Computed values

Pb2TeSe [P4/mmm] / revPBE (remark: doubtful: it includes the strain energy of another functional's geometry) / mixing energy relative to PbTe and PbSe in the Fm-3m structure: 30.27 meV per atom